Computed values

formula  space group  system  method  result
orthorhombic Ge1 Ni2 Sc2  Immm, No. 71  +2% biaxial strain in the (010) plane  HSE06  calculated band gap 0.00 eV
tetragonal Ni1 Ru2 W1  I4/mmm, No. 139  -  HSE06  frequency of the lowest Γ-point optical mode (negative values denote imaginary frequencies) 134.8 1/cm
cubic Hf1 Nb3 P4  Pm$\bar{3}$m, No. 221  -  PET-OMAD-S (machine-learned potential)  arithmetic mean of the Voigt and Reuss shear moduli 54.53 GPa; Young's modulus E in the Hill approximation 147.4 GPa; C$_{11}$ 351.9 GPa; C$_{12}$ 72.88 GPa; C$_{44}$ 25.54 GPa; Poisson's ratio ν$_{H}$ in the Hill approximation 0.352
tetragonal Au1 Ir2 Zn3  P4/mmm, No. 123  -  PET-MAD-S 1.6 (machine-learned potential)  volume 14.1 Å³ per atom